Q: What does SevenNet-l3i5 (machine-learned potential) give for NaTl-type LiZn (space group Fd-3m)?
A: The softest optical mode frequency at q = 0 (negative if unstable) is 98.91 cm-1.

Q: What does DFT (PBE) give for Sc2YAl2N5 (space group R-3m, No. 166)?
A: The calculated direct band gap is 1.411 eV.

Q: What does HSE06@PBE give for Mg3PAs (space group Pmm2, No. 25) (biaxial ε∥ = +1%, (001) plane)?
A: The calculated direct band gap is 1.943 eV.

Q: What does DFT (PBEsol) give for InGaSe2 (space group P4/mmm, No. 123) (biaxial ε∥ = +1.5%, (001) plane) (remark: without LO-TO splitting)?
A: The highest optical phonon frequency at Γ is 170 cm-1.